Within r²SCAN, Mn at the Σ5 (210)[001] symmetric tilt grain boundary in fcc Ir (substituting for Ir 3.7 Å from the boundary plane, one solute atom per 0.83 nm²) (remark: this method missed its lab check) is found to have an E_seg vs. substitutional solute in bulk Ir (E_seg < 0: segregation favored) of -0.05 eV.